formula  space group  system  functional  computed largest gap near EF [eV]  computed energy gap between occupied and unoccupied states [eV]
Cd3SeTe2  P3m1, no. 156  neutral vacancy on the Te sublattice (site 4 of 4), cell size N_atoms = 36  HSE06@PBE  1.170  1.170
CGeSi14  P-4m2, no. 115  neutral O interstitial, cell size N_atoms = 32  PBE  0.358  0.358
MoWSSe3  P3m1, no. 156  -  HSEsol  1.189  1.189
beta-Ge3N4  -  -  WC  1.814  1.814